Calculated properties

crystal, symmetry, system, lab value, method, remark, result
C6H6S6, "P21/c, No. 14", -, -, HSE06+D3, -, shortest C–neighbor distance in the first coordination shell 1.084 Å; longest C bond length in the first coordination shell 1.096 Å
Pd6FeSb, "P4/mmm, No. 123", +1.5% isotropic strain within the (001) plane, -, SevenNet-0 (machine-learned potential), -, strain energy 2.639 meV per atom; direction-averaged in-plane stress σ_ip (positive for tension) 1.669 GPa
Ag2AuTe2, "C2/m, No. 12", -, -, mBEEF, -, reflectivity at 589 nm 55.40 %; RI at 589 nm 2.827; optical constant k at λ = 589 nm 3.272; RI at 193 nm 1.237; optical constant k at λ = 193 nm 1.788
NiPt2Co2, "Imm2, No. 44", -1.5% isotropic strain within the (001) plane, -, EAM (force field), -, average volume per atom 12.3 Å3/atom
InNi2Gd2, "P4/mbm, No. 127", -, -, r²SCAN, -, density of states N(E) averaged over approximately E_F ± 0.2 eV 0.728 states/eV per atom; spin polarisation of the electronic states near the Fermi level 0.50 %; arithmetic mean of the Voigt and Reuss shear moduli 35.08 GPa; E_VRH 92.40 GPa; C11 122.7 GPa; C12 63.87 GPa
Ag5Eu4Sr, "P4/mmm, No. 123", at the lattice parameters of SrCa4Ag5, -, r²SCAN, doubtful, density of states N(E) averaged over approximately E_F ± 0.2 eV 0.919 states/eV per atom
GaCu2La, "P63/mmc, No. 194", -, -, BEEF-vdW, doubtful, density of states N(E) averaged over approximately E_F ± 0.2 eV 0.925 states/eV per atom
Ca3Sc3Si2TaO14, "P321, No. 150", -, -, GGA-PBEsol, -, calculated E_g (direct) 4.491 eV
Ga2MgTe4, "Ama2, No. 40", -, -, AM05, doubtful: it includes the strain energy of another functional's geometry, ΔE relative to the I-42m configuration 11.36 meV per atom
Bi5As4Te, "Immm, No. 71", -, -, r²SCAN-L, -, density of states N(E) averaged over approximately E_F ± 0.2 eV 0.388 states/eV per atom
TeO2, P-421m, -, "TeO2 (α, P41212): optical gap = 3.75 eV", QSGW, -, calculated band-gap energy 5.06 eV
Ta3Ba4NaO12, "Im-3m, No. 229", shear strain of +1.5% between the [110] and [001] directions, -, MACE-MPA-0 (machine-learned potential), -, strain energy 0.793 meV per atom; shear stress τ 1.148 GPa
Al3BNP3, Cm, +2% biaxial strain in the (010) plane, -, HSE, -, calculated E_g (direct) 0.681 eV; median energy of optical excitations 5.722 eV
Rb3K2LiSb2, R-3m, -, -, LDA, doubtful: it includes the strain energy of another functional's geometry, enthalpy of formation -0.53 eV/atom
AuRbF6, "R-3, No. 148", -, -, HSE, -, calculated E_g (direct) 4.565 eV; hole eff. mass (directional harmonic avg.) 4.778 m_0
VW3Se3Te5, "P3m1, No. 156", -, -, LDA, -, net spin moment 0.06 μ_B/atom
Al3NiRhPt, "P4mm, No. 99", -, -, HSE, -, C33 252.9 GPa; C44 105.8 GPa; Voigt-Reuss-Hill Poisson ratio ν_VRH 0.315; isotropic aggregate V_P 5.744 km/s; polycrystalline transverse sound velocity 2.986 km/s; θ_D^el 422.0 K
NbAlPb2O6, "Fm-3m, No. 225", -, -, GGA-PBEsol, without LO-TO splitting, maximum zone-center phonon frequency (no LO-TO splitting) 806 cm^-1
AgPdY2, "Fm-3m, No. 225", -, -, r²SCAN+SOC, -, density of states N(E) averaged over approximately E_F ± 0.2 eV 0.673 states/eV per atom
LaCa3S4, "Cmmm, No. 65", -, -, GGA-PBEsol, -, enthalpy of formation -2.18 eV/atom
Cd4AsSe2I, "C2, No. 5", -, -, MACE-MPA-0+D3(BJ) (machine-learned potential), -, ΔE relative to the I-42m configuration -9.608 meV per atom
wolframite-type nickel tungsten oxide, -, AFM ↑↓↑↓, -, HSE, -, net spin moment 0.00 μ_B/atom
antimony sesquioxide (Sb2O3), "P63mc, No. 186", at 4 GPa, -, r²SCAN, -, CBM effective mass 0.42 m_0
Zn2BaSi, "Cmcm, No. 63", -, -, BEEF-vdW, -, average volume per atom 23.6 Å3/atom